1. initially clean (10-10) facet of wurtzite-phase ZnO with HBr adsorbed to an areal density of 6.0 × 10¹⁴ cm⁻², reaction HBr(g) → HBr(surface, split or whole), 1.34 nm² supercell: RPBE//r²SCAN+rVV10 (remark: not checked against measurements; a rebuilt layer, which a real surface needn't reach) mean ΔE<sub>rxn</sub> from zero up to this coverage -1.52 eV, mean reaction energy between 4.5 nm⁻² and this coverage -0.66 eV